[transition-state theory on r²SCAN+rVV10] amorphous Al₂O₃ with 7.2 OH/nm², MoOCl4 adsorbed on a full inhibitor layer of butylphosphonic acid (bound by BuPO3H2 + OH* → PC4H10O3* + H2O; 5.4 per nm²), less one molecule per cell,, at a gas pressure of 10 Pa, in a 1.11 nm² simulation cell (remark: not checked against measurements; one patch of a glass that a learned potential made; the reference layer relaxed to a lower form; the slab has a lower form; with estimated vibrations): log10 of the equilibrium fractional coverage by the intact molecule, ignoring reactions (400 °C) = -6.1
[transition-state theory on CCSD(T)//PBE0-D3(BJ) with Lindemann falloff] gas-phase reaction Al(EtCp)Cl2 → AlHCl2 + cyclo[C(CHCH3)CHCHCHCH] (remark: the same calculation in ωB97M-V missed its lab check on main-group rates; a bond opens before this saddle, over an unknown barrier): log10 of an upper bound on the rate constant in s⁻¹ (300 °C, in 100 Pa of N2) = -4.5
[r²SCAN] the Al adatom on Al-terminated L12 Al3Zr(110), ideal cut, lowest-energy termination (remark: not checked against measurements): Vineyard attempt frequency (across [001]) = 9.2 THz, magnitude of the saddle's imaginary frequency (across [001]) = 1.8 THz
[RPBE on r²SCAN geometries] Ru (space group P63/mmc), Re on Ru's site at the coherent twin boundary on (10-11) (remark: not checked against measurements; the reference site may not be converged): segregation energy (on the tighter site in the fault plane, negative if bound) = 0.046 eV, segregation energy (on the lowest site near the fault, negative if bound) = -0.038 eV
[PBE0-D3(BJ)//ωB97X-D3(BJ)] gas-phase dissociative ionization e⁻ + hmds → (CH3)2SiNSi(CH3)3⁺ + CH3 + 2 e⁻, parent molecule: bis(trimethylsilyl)aminyl radical (remark: not checked against measurements): thermochemical threshold energy at 0 K = 9.26 eV
[rev-vdW-DF2] reaction Ti(N(CH3)2)CpN* + H* → TiCpN* + HN(CH3)2* on N/Ti-terminated TiN(100) (remark: this method puts whole depositions too far uphill): reaction energy (each species adsorbed separately) = 0.73 eV
[HSE06] 4H-SiC (space group P63mc), Mn on Si's site, 4H polytype, charge -2, spin 5/2, on the hexagonal site of Si, about C3v symmetry, nucleus: Mn with 4 C at 2.06 to 2.07 Å, part of the defect and with the most spin: net spin on the atom (in its Voronoi cell) = 4.362 electrons, net s spin on the atom (in its PAW sphere) = 0.031 electrons, net p spin on the atom (in its PAW sphere) = 0.101 electrons, net d spin on the atom (in its PAW sphere) = 4.026 electrons
[rev-vdW-DF2] AlMeCl2 adsorbed on Ir(111), with a quarter layer of O in fcc hollows (2×2), coverage 0.98 per nm², reacted: split into AlCl2 (on Ir and O) and CH3 (on O), 1 Al-C bond opened (remark: not checked against measurements; counts from the monomer, though the vapour can be largely dimers; other products may be lower): reactive adsorption energy from the gas (negative if exothermic) = -2.89 eV
[r²SCAN+rVV10] amorphous SiO2 with 4.1 OH per nm², band of the O-H stretch of hydrogen-bonded OH bonded to Hf and Si (one mode per cell) at the reacting site before the step O-H* + O-HfCl3* → (O)2HfCl2* + HCl (earlier: HfCl4 binds at O-H and loses Cl as HCl), 1.5 nm² cell (remark: such values missed their lab check in r2SCAN+rVV10; one small patch, and a learned potential made the glass): harmonic wavenumber = 3461 cm-1, harmonic wavenumber with D in place of H = 2520 cm-1
[ωB97X-D3(BJ) (ωB97X-V for some structures)] oxidative addition Ru(C₆H₆)(g) + SiH₂Cl₂(g) → RuH(SiHCl₂)(C₆H₆)(g): reaction entropy at 298 K and 1 bar = -170.3 J/(mol K), zero-point contribution to the reaction enthalpy = 7.5 kJ/mol
[r²SCAN-D4//ωB97X-D3(BJ)] gaseous SiCl2(SH), name: dichloro(sulfanyl)silicon (remark: not checked against measurements): vertical ionization energy = 8.61 eV, adiabatic ionization energy = 7.49 eV, vertical electron affinity = 1.49 eV, adiabatic electron affinity = 2.45 eV, anion vertical detachment energy = 3.32 eV
[DD-PBE0 on r²SCAN+rVV10 geometries] anatase TiO2 with 1 Ta for Ti and 1 N for O in 8 formula units, lowest arrangement found, stress-free, space group Cm (remark: not checked against measurements): calculated band gap = 2.7 eV
[PBEsol] a single Mo adatom on two layers of pseudomorphic Ta on Mo(110) (remark: not checked against measurements; the added element's arrangement is assumed): hopping diffusion barrier in the easiest direction = 0.474 eV
[scalar-relativistic PBE0] pair of neutral Se and Hg atoms in vacuum, lowest state identified, atoms colliding head-on, vs. initial relative kinetic energy (remark: not checked against measurements): distance of closest approach (at 1000 eV) = 0.697 Å, distance of closest approach (at 3000 eV) = 0.511 Å
[r²SCAN molecular dynamics] bare W(100), one impact of a neutral 15 eV He atom, incident along the normal, on a line that passes 0.77 Å from W at the top and 1.23 Å from W 1.5 Å below the top, slab at 0 K (remark: one trajectory, not a mean): greatest depth of the He (below the host's highest atom, negative above it) = -0.67 Å, closest approach of the projectile to any W atom = 1.19 Å, greatest recoil energy of any of the slab's W atoms = 0.54 eV
[HISS] a C dangling bond (backed by three Si) near the interface of SiO2 on the polar faces of 4H-SiC, 0.8 Å into the 4H-SiC from interface 2, the C face, (000-1), of 4H-SiC against SiO2, total charge 0, reaction: C• + NH3 → C-NH2 + H (remark: one path at one site in one model; not checked against measurements): energy of the initial state relative to the neutral dangling bond alone and NH3 in the gas = -0.61 eV, energy of the transition state relative to the neutral dangling bond alone and NH3 in the gas = 3.08 eV, energy of the final state relative to the neutral dangling bond alone and NH3 in the gas = 1.80 eV
[TASK] Pt₂Si (space group I4/mmm) (remark: not checked against measurements): Fermi surface area summed over both spins = 28.2 Å⁻², mean Fermi velocity = 13.2 ×10⁵ m/s, density of states at the Fermi level = 0.216 states/(eV atom)
[LAK on r²SCAN geometries] amorphous indium gallium zinc oxide with an atomic ratio of In:Ga:Zn = 1:4:1, Ga atom (neighbours O at 1.79, 1.85, 1.87 and 2.00 Å; nearest metal Ga at 2.91 Å; 3.93 Å from the defect) at an O vacancy (charge +1; the missing O was bonded to 3 Ga; nearest metals Ga at 1.7 Å, Ga at 1.9 Å, Ga at 2.6 Å, Zn at 3.4 Å and Ga at 3.4 Å) (remark: not checked against measurements; a learned potential made the glass; the isotropic part lacks core polarization; this form is never the stable one in HSE06): isotropic ⁶⁹Ga hyperfine coupling = -31.0 MHz, principal ⁶⁹Ga hyperfine value (smallest in size) = -30.4 MHz, principal ⁶⁹Ga hyperfine value (middle in size) = -30.9 MHz, principal ⁶⁹Ga hyperfine value (largest in size) = -31.8 MHz
[harmonic transition-state theory on RPBE//rev-vdW-DF2] surface reaction SiFN(CH₃)₂* → SiN(CH₃)₂* + F* on the Si-terminated IrSi(011) surface (axes b < a < c): log10 of the forward rate constant in s⁻¹ (200 °C) = 6.7, log10 of the forward rate constant in s⁻¹ (300 °C) = 8.0, log10 of the forward rate constant in s⁻¹ (400 °C) = 8.9, log10 of the backward rate constant in s⁻¹ (300 °C, per site at unit coverages) = 11.1
[binary-encounter-Bethe (BEB) theory on Hartree-Fock orbitals with an ωB97M-V threshold] gaseous AgCl(PMe3), name: chloro(trimethylphosphine)silver (remark: not checked against measurements; Hartree-Fock's electronic state may differ from DFT's): total electron-impact ionization cross section at 70 eV = 20.1 Å², total electron-impact ionization cross section at 100 eV = 19.5 Å², total electron-impact ionization cross section at 200 eV = 15.6 Å², total electron-impact ionization cross section at 500 eV = 9.24 Å², total electron-impact ionization cross section at 1000 eV = 5.63 Å²
[PBEsol] (Al, Ta) co-doped rutile TiO₂ with 1 Al and 1 Ta on Ti sites in 8 formula units, most stable candidate in the search, +2% biaxially strained (110) layer with P1 symmetry (remark: not checked against measurements; for one orientation of the dopants): calculated band gap = 2.0 eV
[r²SCAN-D4//ωB97X-D3(BJ)] gaseous NiCl2(NHMe2), name: dichloro(dimethylamine)nickel (remark: not checked against measurements; a ground state's spin is unsure): adiabatic ionization energy (the cation is in loosely held pieces) = 9.15 eV
[r²SCAN+rVV10] MgCl₂(101̄4) surface, reaction Mg* + 2 Cl* + CH4(g) → Mg vacancy + MgCl(CH3)(g) + HCl(g) at a top Mg atom (originally bonded to 5 Cl), A = 1.56 nm² per surface cell (remark: this method missed its lab check on which materials etch): overall reaction energy per atom removed = 5.64 eV
[r²SCAN-D4/SMD//B3LYP-D4] the aqueous cleavage of the Ti-N bond of Ti(NH2)3-NHTi(NH2)3 (a cluster model of a nitrogen-rich nitride of Ti) by HF with H3O⁺, 3 further explicit waters, etchant at 1 mol/L, its parts already together, a path on which the metal first binds the new group (remark: this method missed its lab check; the change with temperature is unreliable; the vibrations don't confirm a saddle; a lower path may exist; the metal has fewer neighbors than in many solids, so may react far more easily than its film; the metal may hold too few waters; ωB97M-V's barriers on metals are below measured ones; forms with a further bridge, which can be much lower, were left out): log10 of the Eyring rate per bond in s⁻¹ (80 °C, 1 mol/L of preassociated etchant) = -4.6